DFT results

RPBE//r²SCAN+rVV10 gives the etch step Br2(g) → Br (on a further H) + Br (on a further Si), with the surface's Si-Si and Si-H parted, which frees HBr (the first reaction of Br2 near the Si-Si back bond of (*Si)2SiBr2; once the site has reacted with 1 HBr) on Si(111) covered by 1 ML H (one per top Si atom) (simulation cell with a 1.15 nm² cross-section parallel to the surface) (remark: not checked against measurements) a reactant adsorption energy before reaction (negative means binding) of 0.06 eV and a ΔE from the separated reactants to the product of 0.47 eV.
ωB97M-V//r²SCAN+rVV10 with a CCSD(T) cluster correction predicts that the reaction O-SiMe(OMe)2* + H2O → O-SiMe(OH)(OMe)* + MeOH (co-reactant's ligand exchange; following O-H* + SiMe(OMe)3 → O-SiMe(OMe)2* + MeOH; the grafted Si is bonded to one O of the surface) on amorphous SiO₂ with 4.1 OH/nm² (cell cross-section 1.45 nm² parallel to the surface) (remark: not checked against measurements; one patch of a glass that a learned potential made) has a reactant adsorption energy (negative if bound) of -0.47 eV, an overall reaction energy, from separated reactants to separated products of 0.24 eV, an energy of the adsorbed products relative to the separated reactants, before desorption of -0.20 eV and a desorption energy of the gaseous product of 0.44 eV.